Formula; System; Method; Remark; ²H C_Q [MHz]; Electric field gradient asymmetry parameter
low-density amorphous InGaZnO4 (5.24 g/cm³); "H atom (neighbours Ga at 1.61 Å (which has 3 O), Zn at 1.91 Å (2 O); nearest O at 2.81 and 2.85 Å) at an O vacancy holding two H (charge 0; as two H on metals; the missing O was bonded to 1 In, 1 Ga and 1 Zn; nearest metals Ga at 1.7 Å, Zn at 1.8 Å, In at 2.7 Å, Zn at 2.8 Å and In at 3.5 Å)"; HSE06 on r2SCAN geometries; "such values missed their lab check, which had only other elements; a learned potential made the glass"; 0.065; 0.34